First-principles data

formula; symmetry; method; result
MgRa2Cl6; I4/m; r2SCAN+rVV10; net spin moment 0.00 μ_B/atom
orthorhombic RuZrP; -; r²SCAN; net spin moment 0.00 μ_B/atom
ZnSrAsP; Imm2; r²SCAN; atomic volume 22.0 Å³ per atom
ScNaS2; I41/amd; r²SCAN; atomic volume 19.6 Å³ per atom